Calculated properties

Task: estimate the HSE06 result for the (100) surface of Zr2TiGa2 (P4/mbm) (7.0 Å film).
Answer: theoretical energy gap 0.00 eV

Task: estimate the r2SCAN result for Bi₅Sb₃O₁₄ (P1̄).
Answer: ρ_calc 8.002 g/cm3, mean nearest-neighbour (NN) spacing 2.050 angstrom, length of lattice vector a 6.668 angstrom, unit cell dimension b 7.189 angstrom, c 7.661 angstrom and average distance from Bi to its 3 nearest neighbors 2.205 angstrom

Task: estimate the HISS result for the (100) surface of Cs2AuMnBr6 (I4/mmm) (15.4 Å film).
Answer: EA 5.71 eV

Q: What does PBEsol give for Cd5SSeTe3 (R3m)?
A: The elastic stiffness constant C44 is 12.36 GPa, the Voigt-Reuss-Hill Poisson ratio ν_VRH is 0.357, the polycrystalline longitudinal elastic wave velocity vl is 3.395 km/s, the shear sound speed (polycrystalline) is 1.602 km/s and the elastic Debye temperature θD is 170.8 K.

Task: estimate the r2SCAN result for the Pt_Pd defect (12-fold site) in Sn₆AuPd₈ (R3̄) (1 out of 16).
Answer: mean density of states in a window of roughly ±0.4 eV centred on EF 0.374 states/eV per atom

Q: What does rSCAN give for a 2D form of VTeI (P2₁/m) (thickness 1 layer) (remark: doubtful: it includes the strain energy of another functional's geometry)?
A: The formation energy from the elements is -0.70 eV per atom.

Task: estimate the HSE06 result for the Hg_Au defect in L12-ordered CuAu₃ (4.17% Hg doping).
Answer: mean density of states in a window of roughly ±0.4 eV centred on EF 0.249 states/eV per atom

Q: What does r2SCAN give for Zr8AlIn3 (Imm2)?
A: The formation energy from the elements is -0.36 eV per atom.

Task: estimate the r2SCAN result for the (110) face of Co₃MnB₂ (Fmm2) (slab thickness = 3.6 Å).
Answer: magnetization M 1.26 Bohr magnetons per atom

Task: estimate the PBEsol result for the (11-20) surface of HgZn4SeTe4 (R3m) (6.4 Å film).
Answer: EA 3.74 eV

Task: estimate the r2SCAN result for Ga₃BN₄ (P4̄3m).
Answer: formation energy referenced to the F4̄3m phases of GaN and BN 205.3 meV/atom

Task: estimate the r²SCAN+D3(BJ)-ATM result for the (101) face of L10 PtV (slab thickness = 15.4 Å).
Answer: E_vac − EF 5.06 eV

Task: estimate the optB88-vdW result for ZnCd₃S₃Se (Cm).
Answer: theoretical direct band gap 0.840 eV

Q: What does PET-OMat-S+D3(BJ) (machine-learned potential) give for the Cu_Sn defect in Sn₂La₂O₇ pyrochlore (1 out of 8)?
A: The substitution energy E_sub is 5.88 eV.

Q: What does PBEsol give for the C_N defect (next to 2 In, 2 Sc and 2 Y) in In₃Sc₄YN₈ (C2/m) (1 out of 16)?
A: The substitution energy E_sub is 3.76 eV.

Task: estimate the r2SCAN result for the (101̄0) face of AlInPt₄Y₂ (P3̄m1) (slab thickness = 11.5 Å).
Answer: E_vac − EF 3.71 eV

Task: estimate the HSE03 result for the (010) face of Al₂InAs₃ (Cc) (slab thickness = 12.3 Å).
Answer: EA 3.93 eV

Task: estimate the HSE06 result for PdPt₄Fe (P4/mmm).
Answer: magnetization M 0.87 Bohr magnetons per atom

Task: estimate the r2SCAN result for the P_O defect (4-fold site) in VCuMgO₄ (Cmcm) (1 out of 16) (remark: doubtful).
Answer: theoretical maximum gap around the Fermi energy 0.623 eV

Task: estimate the r2SCAN result for the Ge_Ga defect in Ga₂InMg₉ (P4/mmm) (12.5% Ge doping) (remark: doubtful: the k-mesh, or the interpolation on it, may be too coarse).
Answer: length of lattice vector a 4.382 angstrom and c 12.99 angstrom

Task: estimate the PBEsol result for the (001) face of BiSn₂Ag (Cmcm) (slab thickness = 12.8 Å) (remark: doubtful).
Answer: mean density of states in a window of roughly ±0.2 eV centred on EF 0.556 states/eV per atom

Task: estimate the PBEsol result for the (110) face of BiInMg (F4̄3m) (slab thickness = 12.4 Å).
Answer: E_vac − EF 3.91 eV

Task: estimate the HSE06 result for the (010) face of AlGa₅N₃Sb₃ (Cm) (slab thickness = 11.1 Å).
Answer: IP 5.06 eV

Q: What does PBEsol give for Nb substituting for V in VFe4Au (F-43m) (1 in 4) (remark: doubtful)?
A: The mean density of states in a window of roughly ±0.4 eV centred on EF is 0.760 states/eV per atom, the degree of spin polarisation around EF is -13.84 %, the cell spin magnetic moment is 24.61 μB and the highest spin moment of any atom is 1.849 μB.

Task: estimate the r2SCAN result for F substituting for O (next to 4 Mg and 2 Ni) in MgNiO2 (Pmmm) (1 in 24) (remark: doubtful).
Answer: cell spin magnetic moment 0.001 μB and highest spin moment of any atom 1.558 μB

Task: estimate the HSE06 result for the (100) surface of CdZn4SSe4 (I-4m2) (8.0 Å film).
Answer: surface energy per unit area 0.35 J/m²

Q: What does DD-r²SCANH give for As substituting for O in Cs3TeO4F (P-43m) (1 in 16) (remark: doubtful)?
A: The theoretical maximum gap around the Fermi energy is 2.133 eV.

Task: estimate the r2SCAN result for MnTiHfMg₃N₆ (C2).
Answer: volume per atom 10.0 Å^3/atom

Q: What does PBEsol give for the (010) face of NbAlO₄ (P2₁2₁2) (slab thickness = 7.4 Å)?
A: The EA is 4.14 eV.

Q: What does LDA give for the (101̄0) face of Al₆RhGe₂ (P6̄2m) (slab thickness = 17.5 Å)?
A: The E_vac − EF is 4.06 eV.

Q: What does SevenNet-l3i5 (machine-learned potential) give for VYGe (P4/nmm)?
A: The volume per atom is 19.8 Å^3/atom.

Q: What does r²SCAN+SOC give for the Vac_Pd⁰ defect in PdBaP (P6̄m2) (vs. pure elements, 24 atoms/cell) (remark: doubtful: it includes the strain energy of another functional's geometry)?
A: The defect formation energy is 1.23 eV.